DFT results

Se_N in AgH₄WNS₄ in I4̄, #82 (site fraction 1/4) was studied in r2SCAN+rVV10, where its total magnetization of the cell equals 1 μB and its maximum spin magnetic moment on a single atom equals 0.521 μB.